Simulation summary

At the HISS level, a nearest-neighbor Mg_Hf–V_O pair in monoclinic HfO₂ (at the O site with 3 Hf neighbors (average distance 2.08 Å), spin moment 0 μB in the +2 charge state and 1 μB in the +1 charge state) (remark: one charge is never the lowest (negative U); the carrier changes its orbital on the way; one vibration describes it poorly; the host also self-traps holes; from an extrapolated curve; such barriers missed their lab check, and real ones can be far lower) shows a Marcus barrier height for hole trapping at the defect with charge +1 of 0.33 eV.